We ran DFT-PBEsol on monoclinic InZnRh₄Sc₂ (space group #12) and found that its density of states within about 0.4 eV of the Fermi level is 0.364 states/eV per atom.
When rhombohedral Ga₄PtRu₃ (space group #166) is calculated with LDA (VWN), the density of states within about 0.4 eV of the Fermi level is 0.425 states/eV per atom.
We ran r2SCAN+D3(BJ) on rhombohedral Cu₃Ag₄ (space group #160) and found that its density of states within about 0.4 eV of the Fermi level is 0.258 states/eV per atom.
We ran r2SCAN+D3(BJ)-ATM on trigonal GaZnCuY₃Mg₃ (space group #143) and found that its density of states within about 0.4 eV of the Fermi level is 0.692 states/eV per atom.
When Ti substituting for Ta (site 3 of 3) in ZrTa5Al2C4 (space group P-3m1) (1 in 20) is calculated with DFT-PBEsol, the density of states within about 0.4 eV of the Fermi level is 0.272 states/eV per atom.
When the neutral gold vacancy (V_{Au}) in tetragonal AuPdPt₄ (space group #123) (24-atom cell) is calculated with DFT-PBEsol, the density of states within about 0.4 eV of the Fermi level is 1.390 states/eV per atom.
We ran vdW-DF-C09 on monoclinic PdIrCoY₄ (space group #10) and found that its density of states within about 0.4 eV of the Fermi level is 0.599 states/eV per atom.
We ran DFT-r2SCAN on niobium incorporated on the molybdenum sublattice (Nb_{Mo}) in tetragonal CoRuMoTi₃ (space group #99) (1 in 4) and found that its density of states within about 0.4 eV of the Fermi level is 0.772 states/eV per atom.